First-principles data

## BN (F-43m), interstitial N, charge +1, spin 1, about D2d symmetry
HSE06 hybrid DFT results
sum of B atomic spin populations: 0.19 electrons
sum of N atomic spin populations: 1.81 electrons

## 4H-SiC, B-B pair (BC–BSi), 4H polytype, charge -1, spin 1/2, on the hexagonal site of Si and the quasi-cubic site of C, about Cs symmetry
HSE06 hybrid DFT results
sum of B atomic spin populations: 0.59 electrons
sum of C atomic spin populations: 0.30 electrons
sum of Si atomic spin populations: 0.12 electrons

## beta-Si3N4, B-vacancy pair (BSi–VN), charge -1, spin 1/2, on the N site with 3 Si at a mean 1.73 Å, about Cs symmetry
DD-PBE0 on HSE06 geometries results
remark: this charge is never the stable one
sum of B atomic spin populations: 0.01 electrons
sum of N atomic spin populations: 0.28 electrons
sum of Si atomic spin populations: 0.70 electrons

## diamond cubic Si (Fd-3m), B-Fe pair (B_Si–Fe_i), charge +1, spin 2, about Cs symmetry
DD-PBE0 on HSE06 geometries results
sum of B atomic spin populations: 0.08 electrons
sum of Fe atomic spin populations: 2.65 electrons
sum of Si atomic spin populations: 1.27 electrons

## wurtzite GaN, B-vacancy pair (BGa–VGa), charge -1, spin 1, about C1 symmetry
r2SCAN on HSE06 geometries results
sum of B atomic spin populations: -0.01 electrons
sum of Ga atomic spin populations: -0.03 electrons
sum of N atomic spin populations: 2.04 electrons

## zinc-blende Si0.5Ge0.5 (F-43m), B-vacancy pair (BSi–VSi), an ordered alloy, charge -1, spin 1, about Cs symmetry
PBEsol on HSE06 geometries results
sum of B atomic spin populations: 0.01 electrons
sum of Ge atomic spin populations: 1.22 electrons
sum of Si atomic spin populations: 0.77 electrons

## low quartz (SiO2), B-P pair (BSi–PSi), charge +1, spin 1/2, about C1 symmetry
DD-PBE0 on HSE06 geometries results
sum of B atomic spin populations: -0.02 electrons
sum of O atomic spin populations: 1.03 electrons
sum of P atomic spin populations: 0.00 electrons
sum of Si atomic spin populations: 0.00 electrons